TASK run on near-interfacial (V_O + H) defect in the a-Al₂O₃/bixbyite In₂O₃(001) heterostructure, distance to interface 1: 4.7 Å, bixbyite In₂O₃ side (remark: one site in one model; shallow levels aren't counted; the passivant doesn't stay bonded at the defect; its depth differs with its charge) finished: stable charge state with the Fermi level at the valence band maximum of bixbyite In₂O₃ = 3 e, net charge of the most stable defect state when EF coincides with EC of bixbyite In₂O₃ = 1 e